Simulation summary

Formula  Case  Theory  Remark  Result
(Bi, Na) co-doped BaZrO3 perovskite (1 Bi and 1 Na on Ba sites per 8 f.u.)  most stable configuration found, stress-free, Pm symmetry  PBEsol  not checked against measurements; its force constants are noisier than usual  lowest optical phonon frequency ω(Γ) for the 40-atom cell with no LO-TO correction 38 cm^-1; ω_max(Γ) (optical modes, 40-atom cell, no LO-TO splitting) 792 cm^-1
W(110), with half a layer of O in threefold hollows (2×1), after adsorbing 21.2 F per nm²  removal of one surface atom as WF5(g), 1.13 nm² cell  RPBE//r2SCAN+rVV10  not checked against measurements; a rebuilt layer, which a real surface needn't reach; an upper bound  ΔE_removal at the most favorable site found, with any ligands drawn from the surface 1.37 eV
Rh atom inserted into amorphous Si2N2O  in charge state -1, E_F = (E_VBM + E_CBM)/2, averaged over the most favourable site per cell  r²SCAN  not checked against measurements; a learned potential made the glass  solution energy relative to bulk Rh 1.69 eV; solution energy relative to a free Rh atom -3.72 eV
Si3N4/Al0.25Ga0.75N stack with interfaces on the polar Al0.25Ga0.75N faces  interstitial H (charge -1; 2.6 Å into the Al0.25Ga0.75N from the interface at the metal face (0001) of Al0.25Ga0.75N; nearest its centre are H at 0.0 Å, Al at 1.8 Å and Al at 1.8 Å) in a stack  PBEsol on HSE06 geometries  atoms' shifts narrowly missed their lab check; one small model of the interface  defect-induced Al 2p core-level binding energy shift (initial-state approximation, mean of 2 atoms at 1.8 Å from the defect centre) -0.56 eV; initial-state Ga 2p binding energy shift due to the defect, for a single atom 1.9 Å from the defect centre -0.67 eV; initial-state N 1s binding-energy shift caused by the defect (one atom 2.3 Å from the defect's centre, the 4th highest in value of 4 sorts there) -0.77 eV; defect-induced N 1s XPS binding energy shift in the initial-state approximation for an atom located 2.3 Å from the center of the defect, ranked 3rd of the 4 types there in descending order of value -0.71 eV; defect-induced initial-state N 1s binding-energy shift for one atom 2.3 Å from the defect center (2nd highest value among 4 site types at that distance) -0.55 eV; initial-state N 1s binding-energy shift caused by the defect (mean over 2 atoms 2.3 Å from the defect's centre, the highest in value of 4 sorts there) -0.48 eV
the aqueous cleavage of the Zn-S bond of Zn(OH)(H2O)2-SH (a cluster model of ZnS) by HF  3 further explicit waters, etchant at 1 mol/L, a path on which the metal first binds the new group  r2SCAN-D4/SMD//B3LYP-D4  this method missed its lab check; the metal has fewer neighbors than in many solids, so may react far more easily than its film; the metal may hold too few waters; ωB97M-V's barriers on metals are below measured ones  effective activation Gibbs energy at 25 °C (maximum rise above the lowest preceding minimum, reactants included) 65.1 kJ/mol; base-10 logarithm of the per-bond Eyring rate in s⁻¹ at 25 °C and an etchant concentration of 1 mol L⁻¹ 1.4
holmium-doped HfO2 in the polar Pca2_1 phase, Ho on 6.25% of cation sites with compensating V_O on 1.56% of O sites  stress-free, one Hf30Ho2O63 SQS, homogeneous ferroelectric reversal, oxygen shifting across the cation planes via the Pbcm phase  LDA  not checked against measurements  switching barrier E_b 161.9 meV per formula unit; relative energy of the reversed state (initial state = 0, dopants not redistributed) 2.8 meV per formula unit; spontaneous polarization P_s (half the switched charge along c) 66.8 μC/cm2
clean Si(001)-2×1  reaction SiH2Cl2(g) → SiHCl2* + H* (dissociative adsorption) at the two atoms of one dimer (bare Si and bare Si), 2.36 nm² cell  r2SCAN+rVV10  this method missed its lab check on barriers  activation energy with respect to the adsorbed reactant 0.24 eV; overall reaction barrier, maximum energy rise from any state to a subsequent state 0.24 eV
wurtzite zinc oxide  silver on the zinc site complexed with gallium on the zinc site, charge +1, spin 1/2, about C1 symmetry, nucleus: Ga with 4 O at 1.83 to 1.87 Å, part of the defect, 3.53 Å from the atom with the most spin  DD-PBE0 on HSE06 geometries  -  C_Q(⁶⁹Ga) -11.5 MHz; integrated spin magnetization in the atom's Voronoi volume 0.000 electrons
180°-twisted MgCl2 bilayer with AbC AcB stacking  stacking listed bottom to top, anions in uppercase  LDA  not checked against measurements  E_v vs. top-surface vacuum level -8.282 eV; E_C − E_vac,top -2.442 eV
CHCHCHCHCH adsorbed on Al-terminated NiAl(100)  -  rev-vdW-DF2  -  net charge of the adsorbed species by Bader analysis -3.48 e; adsorption-induced work function change at a coverage of one adsorbate per 1.0 nm² -0.16 eV; largest harmonic frequency of the adsorbed species 2969 cm^-1
the reaction Al(N(CH3)2)* + H* → Al* + HN(CH3)2* on Al/Cu-terminated θ-CuAl2(101)  -  r2SCAN+rVV10//rev-vdW-DF2  this method puts whole depositions too far uphill  reaction energy at infinite separation of the adsorbed species 0.23 eV
first intermediate of Si-N bond cleavage in the SiCN cluster model SiF3-NHCH3 by HF in the presence of H3O⁺ in aqueous solution  3 further explicit waters, etchant at 1 mol/L, its parts already together, associative path; at this point: adduct  B3LYP-D4/C-PCM  -  internuclear distance of the scissile Si–N bond to the leaving group 1.894 Å; new Si–O bond length 1.782 Å; angle between the newly formed bond and the leaving-group bond 178 degrees
gaseous Cd(OH)  name: hydroxocadmium  binary-encounter-Bethe (BEB) theory on G0W0 levels//ωB97X-D3(BJ)  not checked against measurements  σ_ion (total, electron impact, 70 eV) 7.11 Å²; σ_ion (total, electron impact, 100 eV) 7.14 Å²; σ_ion (total, electron impact, 200 eV) 6.09 Å²; σ_ion (total, electron impact, 500 eV) 3.85 Å²; σ_ion (total, electron impact, 1000 eV) 2.41 Å²
amorphous HfO2 with 6.7 OH/nm²  band of the Hf-O stretch of OH bonded to Hf (2 modes per cell), lateral cell size 1.2 nm²  PBEsol  not checked against measurements; one small patch, and a learned potential made the glass  per-cell infrared absorption intensity for light polarized normal to the surface 41 km/mol
baddeleyite (zirconium dioxide)  titanium on the zirconium site complexed with an oxygen interstitial, charge +2, atom: Ti with 8 O at 1.92 to 2.24 Å, part of the defect  PBEsol ΔSCF on r2SCAN geometries  such values missed their lab check, which had only other elements  Ti 2p XPS chemical shift vs. Ti on the Zr site (q = 0) 0.51 eV
amorphous In-Zn oxide (In:Zn = 1:2)  H atom (of a hydroxyl; nearest O at 0.968 and 2.38 Å; its O has In at 2.22 Å (which has 6 O), In at 2.23 Å (6 O)) at interstitial H (charge -1; as a hydroxyl; nearest metals In at 2.5 Å, In at 2.6 Å, In at 2.8 Å, In at 2.9 Å and In at 3.3 Å)  r²SCAN  such values missed their lab check, which had only other elements; a learned potential made the glass; metals trap two of the electrons, and in HSE06 such forms are almost never as stable as charge +1; includes a lasting rearrangement of the glass  C_Q (e²qQ/h) of ²H 0.303 MHz; quadrupole asymmetry parameter η 0.00